Calculated properties

formula & symmetry & case & theory & remark & result \\
\hline
Hg3CdS3Se & Amm2 & - & MS2 & - & volume 26.7 Å³ per atom \\
SrCaMgP2 (strontium calcium magnesium phosphide) & Cmc21 & (010) surface plane, 8.2 Å thick film & PBEsol & - & ionization energy 2.94 eV \\
Fe-Co-Pt compound Fe5Co7Pt2 & C2/m & neutral Pt-on-Fe antisite (Pt(Fe)) (next to 8 Co), 28-atom supercell, elemental reference states & PBEsol & doubtful: it relaxed to a cell whose proportions differ from the given one's by over 8% & formation energy 0.56 eV \\
Hf-Pd-Ni compound HfPdNi & I4mm & (110) surface plane, 6.9 Å thick film & PET-OMat-S (machine-learned potential) & - & surface energy 1.53 J/m² \\
Mo-Cu compound MoCu & P4/mmm & W substituting for Mo (W(Mo)), site fraction 1/16 & LDA & doubtful: it includes the strain energy of another functional's geometry & substitution energy 0.24 eV \\
Pt2LaB2C & I4/mmm & Ge substituting for C (Ge(C)), site fraction 1/5 & r2SCAN & - & substitution energy 2.52 eV \\
CuRuBr6 (copper ruthenium bromide) & C2/m & 2D sheet, 1 monolayer & LDA & - & density of states within about 0.2 eV of the Fermi level 0.922 states/eV per atom; spin polarisation near the Fermi level -22.35 %; largest spin moment on one atom 1.002 μB \\
TiCdTeO6 & P312 & - & MACE-MPA-0+D3(BJ) (machine-learned potential) & - & volume 12.4 Å³ per atom \\
RuLaNAs & P4/nmm & neutral N vacancy defect (Vac(N)), supercell size: 32 atoms & r2SCAN+D3(BJ)-ATM & - & density of states within about 0.4 eV of the Fermi level 0.436 states/eV per atom \\
Sc2ZrS (scandium zirconium sulfide) & C2/m & - & PBEsol & - & volume 20.6 Å³ per atom \\
Fe5CoNi4 & P4/mmm & (110) surface, 7.0 Å film & HSE12s & - & calculated band gap 0.00 eV \\
LN-type SnZnO3 & - & Ta substituting for Zn (Ta(Zn)), site fraction 1/8 & LDA & doubtful: it includes the strain energy of another functional's geometry & substitution energy -1.37 eV \\
CsEuS2 (cesium europium sulfide) & R-3m & (11-20) surface plane, 4.1 Å thick film & PBEsol+SOC & - & magnetic moment 1.49 μB per atom \\
Ag4TaNb3O12 (silver tantalum niobium oxide) & Im-3m & - & HSE06 & - & formation energy -1.96 eV per atom \\
CdMo11Ir4 & I41/amd & far pair & HSEsol & doubtful: it includes the strain energy of another functional's geometry & interaction energy of the pair (negative for attraction) 1.423 eV \\
Sc-Pt-Al compound Sc3Pt2Al & C2/m & Ga substituting for Al (Ga(Al)), site fraction 1/6 & SG4 & doubtful: it includes the strain energy of another functional's geometry & substitution energy -0.30 eV \\
V-Mo compound VMo4 & C2/m & - & MACE-MPA-0 (machine-learned potential) & without LO-TO splitting & highest zone-center phonon 246 cm⁻¹ \\
Nb3Ta3AsP5 & P1 & neutral Nb-on-P antisite (Nb(P)) (site 2 of 5), 48-atom supercell, elemental reference states & PBEsol & - & formation energy 4.77 eV \\
Mg-Ni-Ag compound Mg2NiAg & P4/mmm & (110) surface plane, 6.5 Å thick film & mBEEF & - & calculated band gap 0.00 eV \\
Th2S2SeH2 & - & Ce substituting for Th (Ce(Th)) in a sheet, Ce doping level: 12.5% & HSE06 & - & calculated widest gap near the Fermi level 2.400 eV; calculated gap between filled and empty levels 2.400 eV \\
Na4K3CsSe2Te2 & I4mm & - & PET-OMat-S (machine-learned potential) & - & bulk modulus 17 GPa \\
4H-Ag & - & substitutional Ga dopant (Ga(Ag)) (site 2 of 2), Ga doping level: 6.25% & r2SCAN & - & lattice constant a 2.896 Å; lattice constant c 9.466 Å; mean distance from the doped site to its 12 nearest neighbours 2.889 Å; change in volume per atom -0.689 % \\
(010)-oriented Sr3SSe2 surface & Immm & 9.2 Å thick film & HSE06 & - & calculated band gap 3.29 eV \\
Zr-Rh-Cu compound ZrRh2Cu & P4/mmm & neutral C interstitial defect (C(i)), 32-atom supercell, elemental reference states & r2SCAN & doubtful & formation energy -0.63 eV \\